compound	symmetry	system	method	remark	result
Nb4Mo2SiGe3	#38	-	DFT-HSE06	-	average DOS within approximately ±0.4 eV of the Fermi level 0.479 states/eV per atom; E_mix (ref. Nb2MoSi2 and Nb2MoGe2, both P4/mbm) 0.383 meV atom⁻¹
Co3Ga	#225	Pd_Co (next to 8 Co), 1 in 24	GAM	-	average DOS within approximately ±0.4 eV of the Fermi level 1.196 states/eV per atom; spin polarization P close to the Fermi level -70.46 %; net μ_spin per cell 35.56 μ_B; highest spin magnetic moment among all atomic sites 1.959 μ_B
ScHfIrCo	F-43m	-	DFT-HSE06	-	average DOS within approximately ±0.2 eV of the Fermi level 0.230 states/eV per atom; spin polarization P close to the Fermi level 64.00 %; highest spin magnetic moment among all atomic sites 1.710 μ_B
Ni3Cu2Ga	Cmmm	-	DFT-PBEsol	-	K_0 194 GPa
BeO(110) surface	#216	8.1 Å film	HISS	-	ionisation energy 9.12 eV
HfZrMoN3	#187	-	DFT-r2SCAN	-	average DOS within approximately ±0.4 eV of the Fermi level 0.523 states/eV per atom
Sr5InGa5	#187	Sr_i[0], 33-atom cell	DFT-r2SCAN	-	displacement d_max of the most displaced host atom 1.467 Å
MgSc2GeO6	#146	Zr_Sc (site 1 of 2), 1 in 14	DFT-HSE06	-	a-axis length 5.179 Å; length of lattice vector c 13.74 Å; avg. dopant–NN distance (6 neighbors) 2.162 Å; change in average atomic volume 0.633 %
YBiSe	#129	S_Se, 25% S	WC	doubtful: the k-mesh, or the interpolation on it, may be too coarse	average DOS within approximately ±0.4 eV of the Fermi level 0.223 states/eV per atom
ordered PtSe1.8Te0.2	#8	2D form, 1 layer	BEEF-vdW	doubtful: it includes the strain energy of another functional's geometry	enthalpy of formation -0.27 eV per atom
Pt3In7	#229	vanadium substitutional on In (4-fold site), 1 in 28	HSE12s	-	average DOS within approximately ±0.4 eV of the Fermi level 0.233 states/eV per atom; spin polarization P close to the Fermi level 2.78 %; highest spin magnetic moment among all atomic sites 2.768 μ_B
Cr3N	#149	Vac_Cr[0], 24-atom cell, N-rich	r²SCAN+rVV10	doubtful: it includes the strain energy of another functional's geometry	E_f 1.25 eV